[HISS] Al3Mn4Ta (P4/mmm, tetragonal), (110)-oriented surface, 8.5 Å slab: magnetization M = 1.68 μB per atom
[r2SCAN+SOC] MoW2NbS8 (Imm2, orthorhombic), Bi on the W site, 1 out of 4 (remark: doubtful: it includes the strain energy of another functional's geometry): ΔE_sub = 5.93 eV
[r2SCAN] Cd5HgS3Se3 (Cm): mh* (harmonic average over directions) = 0.278 m₀
[r2SCAN+rVV10] CsSiTe3 (Cc, monoclinic), P on the Si site (site 1 of 2), 1 out of 8 (remark: doubtful): net μ_spin per cell = 0.333 μ_B, largest local spin magnetic moment μ_spin = 0.070 μ_B
[r2SCAN] Ga3Pt3Mg (R-3, rhombohedral), (0001)-oriented surface, 11.5 Å slab: electron work function = 3.76 eV
[PET-OMAD-S (machine-learned potential)] CuHfSc2 (P4/mmm, tetragonal), (110)-oriented surface, 8.9 Å slab: surface energy σ = 1.27 J/m^2
[MACE-MPA-0 (machine-learned potential)] ordered AlP0.5As0.5 (P1, triclinic), neutral missing P atom (site 3 of 4), pure-element reservoirs, 32-atom supercell: ΔEf = 3.59 eV
[LDA] Mn3Na2Cl8 (R-3m, rhombohedral): largest local spin magnetic moment μ_spin = 4.304 μ_B